Computed values

At the r2SCAN on HSE06 geometries level, Zr on Si's site next to interstitial O in alpha-quartz SiO2 (space group P3221) (charge +1, spin 1/2, about C1 symmetry, nucleus: Si with 4 O at 1.60 to 1.62 Å, 3.61 Å from the atom with the most spin) shows a site spin magnetisation (Voronoi-cell integration) of 0.000 electrons.